formula  space group  system  functional  remark  result
OH- and H-passivated Si(100)-2×1 (one of each per dimer, OH lining one side of the row and H the other)  -  N atom (in a molecule with no bond to the surface; bonded to H, C and N; donating an H bond to O) of intact adsorbed 1,2,4-triazole, coverage 0.85 per nm²  r²SCAN+rVV10  the surface is metastable, as it has a lower form  bond length d(N-H) 1.03 Å; bond length d(N-C) 1.34 Å; N-N bond distance 1.35 Å; length of the hydrogen bond donated to oxygen, measured between H and the acceptor 1.79 Å; perpendicular height above the outermost heavy atom of the adsorbate-free substrate 1.4 Å
TiN(111) slab capped by a complete layer of NH in place of the next N plane  -  surface N atom (bonded to H and 3 Ti, and to Al of the adsorbate; donating an H bond to N; 0.2 Å above the adsorbate-free surface's top heavy atom) beside intact adsorbed AlEt3, coverage 1.08 per nm²  r²SCAN+rVV10  an idealized termination  bond length d(N-H) 1.04 Å; minimum N–Ti bond length 2.11 Å; longest N-Ti bond distance 2.24 Å; N(surface)-Al(adsorbate) bond distance 2.04 Å; length of the hydrogen bond donated to nitrogen, measured between H and the acceptor 2.11 Å
am-Al$_2$O$_3$ with a surface OH concentration of 7.2 per nm²  -  N atom (in C16H41HfN4; bonded to H, 2 C and Hf) of reacted Hf(NEt2)4 (turned into C16H41HfN4 (with H from the slab, on O)), coverage 0.45 per nm²  r²SCAN+rVV10  one small patch, and a learned potential made the glass; the surface is metastable, as it has a lower form; other products may be lower  bond length d(N-H) 1.02 Å; minimum N–C bond length 1.47 Å; longest N-C bond distance 1.48 Å; bond length d(N-Hf) 2.52 Å; perpendicular height above the outermost heavy atom of the adsorbate-free substrate 1.2 Å
hydroxyl-covered anatase TiO$_2$(001) with a terminal OH density of 4.7 × 10¹⁴ cm⁻²  -  N atom (in C10H31N5Ta; bonded to H, 2 C and Ta) of reacted Ta(NMe2)5 (turned into C10H31N5Ta (with H from the slab, on O)), coverage 0.78 per nm²  r²SCAN+rVV10  the real surface's full reconstruction is left out; other products may be lower  bond length d(N-H) 1.02 Å; minimum N–C bond length 1.47 Å; longest N-C bond distance 1.48 Å; bond length d(N-Ta) 2.48 Å; perpendicular height above the outermost heavy atom of the adsorbate-free substrate 2.2 Å
ZrO$_2$($\bar{1}$11) (monoclinic, clean surface)  -  N atom (bonded to 2 H and N, and to Zr of the surface) of intact adsorbed N2H4, coverage 0.75 per nm²  r²SCAN+rVV10  -  bond length d(N-H) 1.02 Å; N-N bond distance 1.45 Å; r(N_ads–Zr_surf) 2.53 Å; perpendicular height above the outermost heavy atom of the adsorbate-free substrate 0.9 Å
bare β-Si3N4(0001)  -  N atom (bonded to H, C and Si, and to Si of the surface; donating an H bond to N; N-C 1.51 Å, N-Si 2.17 Å, N-surface Si 1.74 Å) of intact adsorbed SiH2(NHtBu)2, coverage 0.67 per nm²  r²SCAN+rVV10  the surface is metastable, as it has a lower form; partly dissociated, with a bond stretched by over 18%; at best metastable, as a reacted form is lower  bond length d(N-H) 1.04 Å; length of the hydrogen bond donated to nitrogen, measured between H and the acceptor 1.82 Å; perpendicular height above the outermost heavy atom of the adsorbate-free substrate 1.2 Å
amorphous SiO$_2$ bearing 4.1 silicon-bound CH$_3$ groups per square nanometer  -  N atom (in NH; bonded to H, and to C and Si of the surface) of reacted atomic N (turned into CH3N (with CH3 from the slab, on Si)), coverage 0.69 per nm²  r²SCAN+rVV10  one small patch, and a learned potential made the glass; other products may be lower  bond length d(N-H) 1.01 Å; r(N_ads–C_surf) 1.39 Å; r(N_ads–Si_surf) 1.71 Å; perpendicular height above the outermost heavy atom of the adsorbate-free substrate -0.5 Å
alpha-SnO  P4/nmm  N on O's site next to interstitial H, charge 0, C1 but nearly Cs symmetry  DFT (r2SCAN)  -  length of the defect's N-H bond 1.024 Å; net integrated spin magnetization 0 Bohr magnetons
Si$_{0.5}$Ge$_{0.5}$(100) with Si–OH and Ge–H on every dimer, alternating sides along the dimer row  -  N atom (in C11H24N3Zr; bonded to H, 2 C and Zr) of reacted ZrCp(NMe2)3 (turned into C11H24N3Zr (with H from the slab, on O)), coverage 0.82 per nm²  r²SCAN+rVV10  one random arrangement of the alloy; other products may be lower  bond length d(N-H) 1.02 Å; bond length d(N-C) 1.47 Å; bond length d(N-Zr) 2.43 Å; perpendicular height above the outermost heavy atom of the adsorbate-free substrate 1.9 Å